First-principles data

Formula, System, Method, Shortest bond length between an F atom of the adsorbate and an W atom of the surface [Å]
XeF2/(2×1)-O/W(110) with half a monolayer of threefold-site O, "coverage 0.88 per nm², reacted: split into Xe (unbound) and 2 × F (on W), 2 Xe-F bonds opened", rev-vdW-DF2, 2.12